Calculated properties

Within hybrid DFT (HSE06), the Cl_O–Mg_Ga complex in monoclinic Ga₂O₃ (charge +1, spin 1/2, on the O site with 3 Ga at a mean 1.91 Å and the Ga site with 6 O at a mean 2.00 Å, about C1 symmetry, nucleus: O with 2 Ga at 1.82 Å and 1 Mg at 1.95 Å, 2.82 Å from the atom with the most spin) is found to have a p contribution to the site's PAW-sphere spin magnetisation of 0.029 electrons.

Within hybrid DFT (HSE06), the Y_Al–Zr_Al complex in α-Al₂O₃ (charge -1, spin 1, about C1 symmetry, nucleus: O with 2 Al at 1.74 to 1.83 Å, 1 Zr at 2.10 Å and 1 Y at 2.21 Å, 2.1 Å from the atom with the most spin) is found to have a p contribution to the site's PAW-sphere spin magnetisation of 0.009 electrons.